{"formula": "monoclinic Mg6SeSTe4", "sg": "#8", "xc": "LAK", "remark": "doubtful: it includes the strain energy of another functional's geometry", "energy of mixing from Mg3SeTe2 and Mg3STe2 in the C2/m structure [meV/atom]": 1.062}